{"formula": "potassium vanadium molybdenum oxide KV3Mo2O14", "sg": "Cm", "xc": "r2SCAN", "volume [A^3/atom]": 15}
{"formula": "KGa3Al2SnP6", "sg": "P63mc", "xc": "HSE06", "volume [A^3/atom]": 22}
{"formula": "Hf-Zr-Fe compound HfZrFe4", "sg": "F-43m", "xc": "r2SCAN", "volume [A^3/atom]": 15}
{"formula": "Cu2CdSiO4", "sg": "I-42m", "xc": "r2SCAN", "volume [A^3/atom]": 12}
{"formula": "beryllium aluminum oxide Be2Al2O5", "sg": "C2221", "xc": "r2SCAN", "volume [A^3/atom]": 8}
{"formula": "Y2Ir3Cu", "sg": "P4332", "xc": "r2SCAN", "volume [A^3/atom]": 17}
{"formula": "Sr5Sb2O2", "sg": "Ima2", "xc": "r2SCAN+rVV10", "volume [A^3/atom]": 29}
{"formula": "calcium lanthanum yttrium telluride CaLaY2Te4", "sg": "P4/mmm", "xc": "PBEsol", "volume [A^3/atom]": 30}